DFT results

DFT-r2SCAN gives wurtzite ZnO with S on 4.17% of the anion sites (stress-free, Zn48O46S2 cell, single domain) (remark: the same calculation in r2SCAN+rVV10 missed its lab check) a piezoelectric constant d33 of 11.2 pm/V, a piezoelectric constant d31 of -5.6 pm/V, a piezoelectric constant d15 of -12.8 pm/V and a piezoelectric constant d33,f of a clamped film (along c) of 5.65 pm/V.